hexagonal lanthanum(III) oxide [P-3m1], substitutional vanadium on the lanthanum site, +1 charge state, S = 1/2, symmetry close to Cs / r2SCAN on HSE06 geometries / total spin population on the La atoms 0.02 electrons / total spin population on the O atoms 0.05 electrons / total spin population on the V atoms 0.93 electrons